Calculated properties

PBE predicts that a substitutional palladium impurity at the platinum site in PtSn2Zn (space group #164) (1/9 substitution) has a density of states within about 0.4 eV of the Fermi level of 0.427 states/eV per atom. PBE gives a (11-20)-oriented 3R-CuLaO2 surface (9.5-Å-thick slab) (remark: doubtful: it includes the strain energy of another functional's geometry) a surface energy of 0.7 J/m2. PBEsol gives a (110) slab of Al2CoNi (thickness: approx. 10 Å) a work function of 4.7 eV. PBEsol gives a substitutional carbon impurity at the nitrogen site in NTi (1/16 substitution) a lattice constant a of 4.209 Å, a mean distance from the doped site to its 6 nearest neighbours of 2.091 Å and a change in volume per atom of 0.364 %. LDA (VWN) gives NbSTe (space group #160) a density of states within about 0.2 eV of the Fermi level of 1.050 states/eV per atom and a mean Fermi velocity of 2.106 10⁵ m/s. PET-OMAD-S (machine-learned potential) predicts that the neutral sulfur vacancy (site 2 of 6) in Cd4MgS6Zn (space group #156) (36-atom supercell, referenced to the pure elements) has a formation energy of 2.5 eV. Stillinger-Weber (force field) predicts that ordered Hg0.6Zn0.2Cd0.2Se0.2Te0.8 (space group #8) has a shear modulus (Hill average) of 17.49 GPa, a Young's modulus (Hill average) of 46.58 GPa, a highest zone-centre vibration of the computed cell of 259.5 cm⁻¹, an energy of mixing from Hg3Zn2SeTe4 and Hg3Cd2SeTe4 in the Cm structure of -6.595 meV/atom, a Poisson's ratio (Hill average) of 0.332 and a longitudinal speed of sound in a polycrystal of 3.096 km/s. PBE predicts that a substitutional zinc impurity at the bismuth site in a sheet of BiSbSe3 (1/7 substitution) has a calculated widest gap near the Fermi level of 0.826 eV and a calculated gap between filled and empty levels of 0.000 eV. PET-MAD-S 1.6 (machine-learned potential) gives the (001) surface of PtGe4 (space group P4/nbm) (9.7 Å film) a surface energy of 0.7 J/m2. PBE gives ordered PbS0.8Se0.2 (space group #166) (remark: doubtful) a mean electron effective mass of 0.15 m_e. PBEsol predicts that TiW4 (space group #12) has a lattice constant a of 12.92 Å, a lattice constant b of 4.443 Å, a lattice constant c of 2.746 Å, a density of 16.67 g/cm³, a mean distance to the nearest neighbour of 2.706 Å and a β of the conventional cell of 98.20 °. PBEsol+D3 gives a neutral arsenic antisite on the phosphorus site (site 3 of 4) in ordered GaP0.8As0.2 (space group #8) (30-atom supercell, referenced to the pure elements) (remark: doubtful: it includes the strain energy of another functional's geometry) a formation energy of 0.2 eV.